Formula; System; Theory; Remark; log10 of the net rate per site in s⁻¹ at 150 °C, for this reaction in the absence of competing ones; log10 of the net rate per site in s⁻¹ at 250 °C, for this reaction in the absence of competing ones; log10 of the net rate per site in s⁻¹ at 350 °C, for this reaction in the absence of competing ones; log10 of the net rate per site in s⁻¹ at 450 °C, for this reaction in the absence of competing ones
amorphous HfO2 with 6.7 OH per nm²; reaction OH* + benzotriazole → C6H4N3* + H2O, 1.19 nm² cell, gas at 10 Pa; transition-state theory on ωB97M-V//r2SCAN+rVV10; "r2SCAN+rVV10 missed its lab check on sticking probabilities; a lower path may exist; one patch of a glass that a learned potential made; other bonds change too; the product can fall back, so it assumes a further step that takes 1 s"; -4.4; -3.2; -2.0; -1.3
methylated a-SiO2 representing SiOCH, with surface densities of 2.8 nm⁻² for Si-CH3 and 1.4 nm⁻² for OH; "reaction BuPO3H2 → O2P(OH)Bu* + H* (by O-H scission, opening one of the surface's Si-O bonds; BuPO3H2 = butylphosphonic acid), supercell area 1.45 nm², p_gas = 10 Pa"; transition-state theory on r2SCAN+rVV10; "this method missed its lab check on sticking probabilities; a lower path may exist; one patch of a glass that a learned potential made; the product can fall back, so it assumes a further step that takes 1 s; the slab may have a lower form; with estimated vibrations"; -10.1; -11.3; -12.2; -12.8